Calculated properties

1. lateral In transport along the coincidence interface of the (111) face of Cu with the Si-terminated (111) face of 3C-SiC, 13:9 coincidence cell, rotation angle 13.9°, SiC strained by -1.4% and -1.4%: DFT (PBEsol) (remark: the same calculation in r2SCAN missed its lab check; an idealized interface) migration barrier of the pair of substitutional In and a vacancy on Cu sites (along [-101]) 0.78 eV, migration barrier of the pair of substitutional In and a vacancy on Cu sites (along [1-21]) 0.78 eV